{"compound": "tetragonal Ta2CrB2", "space_group": "No. 127", "system": "r2SCAN structure", "method": "r2SCAN + SOC + Boltzmann transport with a constant relaxation time", "remark": "the same calculation in r2SCAN missed its lab check on Hall coefficients for a constant mean free path; a component's sign depends on the scattering that is assumed", "ordinary weak-field Hall coefficient at 295 K (negative if electron-like) (field along a) [×10⁻¹⁰ m³/C]": -15.1, "ordinary weak-field Hall coefficient at 295 K (negative if electron-like) (field along c) [×10⁻¹⁰ m³/C]": -29.3, "ordinary weak-field Hall coefficient at 295 K (negative if electron-like) (averaged over directions) [×10⁻¹⁰ m³/C]": -19.9}
{"compound": "substitutional Sb impurity at a lattice site 4.6 Å beneath the (10-10) surface of Ru", "method": "rev-vdW-DF2", "remark": "this method missed its lab check on pure metals", "substitution energy (Sb taken from gaseous SbH3 minus 3/2 H2, Ru returned to solid Ru) [eV]": -0.42}
{"compound": "bare TiN(100)", "system": "bis(ethylcyclopentadienyl)ruthenium adsorbed on a full inhibitor layer of 1,2,4-triazole (bound by triazole → C2H2N3* + ½ H2; 5.6 per nm²), less one molecule per cell,, 1.78 nm² cell, gas at 10 Pa", "method": "transition-state theory on rev-vdW-DF2//r2SCAN+rVV10", "remark": "not checked against measurements; with estimated vibrations", "log10 of the equilibrium fractional coverage by the intact molecule, ignoring reactions (250 °C)": -6.8}
{"compound": "wurtzite AlN with Ga on 4.17% of the cation sites and Lu on 4.17% of the cation sites", "system": "stress-free, one quasi-random Al44Ga2Lu2N48 cell, single domain", "method": "LDA", "remark": "not checked against measurements", "piezoelectric constant e33 [C/m²]": 1.66, "piezoelectric constant e31 [C/m²]": -0.66, "piezoelectric constant e15 [C/m²]": -0.36, "piezoelectric constant e31,f of a clamped film [C/m²]": -1.22}
{"compound": "amorphous Al2O3 with 7.2 OH per nm²", "system": "MoCl5 adsorbed on a full inhibitor layer of trichloro(propyl)silane (bound by Si(nPr)Cl3 + H* → SiC3H7Cl2* + HCl; 2.7 per nm²), less one molecule per cell,, 1.11 nm² cell", "method": "transition-state theory on HSE06-D3(BJ)//r2SCAN+rVV10", "remark": "not checked against measurements; one patch of a glass that a learned potential made; the slab has a lower form; with estimated vibrations", "Arrhenius activation energy of molecular desorption (400 °C) [eV]": 1.54, "log10 of the rate constant of molecular desorption in s⁻¹ (250 °C)": 3.5, "log10 of the rate constant of molecular desorption in s⁻¹ (400 °C)": 6.9, "log10 of the rate constant of molecular desorption in s⁻¹ (550 °C)": 8.9}
{"compound": "Lu- and Ta-codoped o-HfO2 (Pca2₁), Lu at 3.12% and Ta at 3.12% of the cation sublattice", "system": "stress-free, one quasi-random Hf30LuTaO64 cell, single domain, axis 1 the long one and 3 along the polarization as counted from fluorite", "method": "LDA", "remark": "not checked against measurements", "elastic constant C44 [GPa]": 96, "elastic constant C55 [GPa]": 101, "elastic constant C66 [GPa]": 143}
{"compound": "adsorbed cyclo-CH(SiCl2)CHCHCHCH on the Si-terminated (210) surface of HfSi (indexed with b < c < a)", "method": "optB88-vdW//rev-vdW-DF2", "remark": "the same calculation in rev-vdW-DF2 missed its lab check", "formation energy (against HCl(g), SiH4(g), CH4(g) and H2(g)) [eV]": 1.84}
{"compound": "the reaction (Cp)* → cyclo[CCHCHCHCH]* + H* on Si-terminated CoSi2(111) precovered with 2.0 Co(Cp) per nm²", "system": "1.49 nm² cell", "method": "r2SCAN+rVV10//rev-vdW-DF2", "remark": "not checked against measurements", "reaction energy (each species adsorbed separately) [eV]": -0.46}
{"compound": "free-standing rutile (P42/mnm) SnO2(101) slab with 10 cation layers", "system": "bare", "method": "r2SCAN+rVV10", "remark": "the same calculation in HSE06 missed its lab check; the k-mesh can miss a band edge", "ionisation energy (from the bulk band edge, mean of both faces) [eV]": 7.79}
{"compound": "reaction AlH2(Me-amd)* → AlH(Me-amd)* + H* on Al-terminated θ-CuAl2(001)", "system": "Me-amd: N,N'-dimethylacetamidinate", "method": "optB88-vdW//rev-vdW-DF2", "remark": "this method puts whole depositions too far uphill", "reaction energy (each species adsorbed separately) [eV]": 0.16}
{"compound": "gaseous GaMe2(NC4H8)", "system": "name: dimethyl(pyrrolidino)gallium", "method": "r2SCAN-D4//ωB97X-D3(BJ)", "remark": "this method's mean absolute error is over its lab check's limit", "vertical ionization energy [eV]": 7.60}
{"compound": "amorphous indium gallium oxide with an atomic In:Ga ratio of 1:1", "system": "Ga atom (bonded to 4 O; 3.69 Å from the defect) at an O vacancy holding one H (charge -1; as H on metal; the missing O was bonded to 2 In and 1 Ga; nearest metals In at 1.8 Å, In at 2.1 Å, Ga at 2.1 Å, In at 3.7 Å and Ga at 3.7 Å)", "method": "HSE06 on r2SCAN geometries", "remark": "such values missed their lab check; a learned potential made the glass; metals trap two of the electrons, and in HSE06 such forms are almost never as stable as charge +1; the sign means little, as η is near 1", "quadrupole coupling C_Q of ⁷¹Ga [MHz]": -4.6}
{"compound": "surface reaction AlCl2_ads → AlCl_ads + Cl_ads on single-crystal Ni(111)", "method": "harmonic transition-state theory on r2SCAN+rVV10//rev-vdW-DF2", "remark": "the same calculation in rev-vdW-DF2 missed its lab check on barriers", "log10 of the forward rate constant in s⁻¹ (200 °C)": 11.5, "log10 of the forward rate constant in s⁻¹ (300 °C)": 11.6, "log10 of the forward rate constant in s⁻¹ (400 °C)": 11.8, "log10 of the backward rate constant in s⁻¹ (300 °C, per site at unit coverages)": 9.3}
{"compound": "inward diffusion of H at the Ni/Si-terminated NiSi(111) surface", "system": "axes b < a < c, 1.3 H atoms/nm², from its most stable site on the surface to that up to 2.15 Å deep", "method": "r2SCAN+rVV10 on rescaled rev-vdW-DF2 geometries", "remark": "not checked against measurements; a lower route may have been missed", "overall barrier (without zero-point energy) [eV]": 1.44}
{"compound": "the aqueous cleavage of the Si-O bond of SiF3-OB(OH)2 (a cluster model of borosilicate glass) by F⁻", "system": "3 further explicit waters, etchant at 1 mol/L, associative path", "method": "ωB97M-V/C-PCM//B3LYP-D4", "remark": "this method missed its lab check; no saddle was found, so a constrained structure stands in for it", "Gibbs energy of the first transition state relative to the separated reactants (Si-F forms, 25 °C) [kJ/mol]": 19.3}
{"compound": "amorphous SiO2 with 4.1 OH per nm², carrying the product of Ru(chd)(CO)3 → Ru(chd)(CO)2* + CO", "system": "reaction Ru(chd)(CO)2* + H2 → Ru(chd)(CO)2(H2) (which leaves the surface), 1.45 nm² cell", "method": "ωB97M-V//r2SCAN+rVV10", "remark": "not checked against measurements; one patch of a glass that a learned potential made; the precursor's own reaction is doubtful; the slab has a lower form", "reaction energy (from the separated reactants to the adsorbed products) [eV]": -0.46, "reaction energy (from the separated reactants to the separated products) [eV]": 0.30, "desorption energy of the gaseous product [eV]": 0.77}
{"compound": "Si-doped polar orthorhombic HfO2 (Pca2₁) with Si on 6.25% of cation sites", "system": "(111) film at 0% biaxial strain, one quasi-random Hf30Si2O64 cell, uniform polarization reversal through the tetragonal structure", "method": "PBEsol", "remark": "the same calculation in r2SCAN+rVV10 missed its lab check; the tetragonal structure is distorted; real films switch at far lower fields", "intrinsic coercive field from the path's steepest slope (forward) [MV/cm]": 11.7, "intrinsic coercive field from the path's steepest slope (backward) [MV/cm]": 9.7}
{"compound": "amorphous InGaZnO4 of low density (5.53 g/cm³)", "system": "O atom (bonded to 2 In and 1 Ga; 3.50 Å from the defect) at interstitial H (charge +1; as a hydroxyl; nearest metals Ga at 2.4 Å, Ga at 2.6 Å, Zn at 2.6 Å, Zn at 2.9 Å and Ga at 3.0 Å)", "method": "LAK on r2SCAN geometries", "remark": "such values missed their lab check; a learned potential made the glass", "quadrupole coupling C_Q of ¹⁷O [MHz]": 5.09}
{"compound": "Al(CH3)2Cp adsorbed on Al/Co-terminated CoAl(110)", "method": "rev-vdW-DF2", "remark": "this method missed its lab check on binding energies; some starts fell apart, so it may be short-lived", "harmonic free energy of adsorption at 10 Pa (200 °C) [eV]": -0.37, "harmonic free energy of adsorption at 10 Pa (300 °C) [eV]": -0.04, "harmonic free energy of adsorption at 10 Pa (400 °C) [eV]": 0.30}
{"compound": "clean germanium-terminated silicon (001) surface, 2×1", "system": "reaction SiH4(g) → SiH3* + H* (dissociative adsorption) at the two atoms of one dimer (bare Ge and bare Ge), 2.36 nm² cell", "method": "r2SCAN+rVV10", "remark": "this method missed its lab check on barriers", "activation barrier (from the adsorbed state) [eV]": 0.55, "transition-state energy (relative to the separated reactants) [eV]": 0.20, "reverse barrier [eV]": 1.79, "overall barrier (largest rise from any state to a later one) [eV]": 0.55}
{"compound": "tetragonal ditungsten nitride", "space_group": "No. 141", "system": "r2SCAN structure", "method": "HSE06 + Boltzmann transport with a constant mean free path", "remark": "the same calculation in r2SCAN missed its lab check; the lattice has imaginary phonons at 295 K in one or more functionals", "apparent carrier density from the size of the mean Hall coefficient at 295 K [×10²² cm⁻³]": 3.20, "Hall mobility at 295 K per nm of mean free path [cm²/(V s)]": 2.17}
{"compound": "Ti_Si defect 0.4 Å beneath the Sc-terminated (010) surface of ScSi", "system": "axes c < a < b", "method": "rev-vdW-DF2", "remark": "this method missed its lab check on pure metals; magnetic, but relaxed without spin", "substitution energy (Ti taken from solid Ti, Si returned to solid Si) [eV]": 2.81}
{"compound": "amorphous oxide with a metal composition of In:Ga:Zn = 1:3:6", "system": "Ga atom (bonded to 5 O; 3.49 Å from the defect) at interstitial H (charge -1; as H on metal; nearest metals Ga at 1.6 Å, Zn at 1.9 Å, Ga at 2.5 Å, Zn at 3.2 Å and Zn at 3.5 Å)", "method": "r2SCAN", "remark": "not checked against measurements; a learned potential made the glass; usually not the lowest form at this charge; without the cell's charged background, about 0.2 eV higher per unit of positive charge; with the core hole its sign may differ", "initial-state Ga 1s binding-energy shift (relative to its element's mean in the defect-free film) [eV]": 0.25, "initial-state Ga 1s binding-energy shift (relative to the same atom without the defect) [eV]": -0.06}
{"compound": "orthorhombic hafnium zirconate", "space_group": "No. 65", "system": "point defect Ta_i", "method": "DD-RSH-CAM", "remark": "a lower state may be missing; spin-orbit coupling matters here, and is left out; less sure for a partly filled d or f shell; this method missed its lab check", "transition level above valence band (0/-1) [eV]": 5.52, "transition level below conduction band (0/-1) [eV]": 0.93}